Calculated properties

| Crystal | Symmetry | System | Method | Remark | Net spin moment of the cell [μB] |
|---|---|---|---|---|---|
| Ta₃CrSe₈ | P6̄m2, hexagonal | Sb(Ta) (site 2 of 2), 1 in 9 | optB88-vdW | not the ground state; doubtful | 6.747 |
| LiN3 | R-3m | O substituting for N (1-fold site), 1 in 24 | PBEsol+D3(BJ) | - | 1 |